NaCl (Fm3̄m, #225), (111)[112̄] shear loading, all other σij = 0 / RPBE (remark: past the first instability in r2SCAN) / shear stress (true) at 26.2% applied shear strain 2.70 GPa / shear stress (true) at 27.1% applied shear strain 2.74 GPa / shear stress (true) at 28% applied shear strain 2.77 GPa / shear stress (true) at 28.9% applied shear strain 2.81 GPa / shear stress (true) at 29.8% applied shear strain 2.84 GPa / shear stress (true) at 30.6% applied shear strain 2.87 GPa